First-principles data

formula, space group, experimental value, functional, ΔEf [eV atom⁻¹]
B20 nickel monosilicide, "P2_13, #198", NiSi (Pnma): formation enthalpy = -89.6 kJ/mol (298 K), vdW-DF-C09, -0.46